First-principles data

When Ti5Ir (space group Cmmm) is calculated with PET-OMAD-S (machine-learned potential), the bulk elastic modulus is 135 GPa.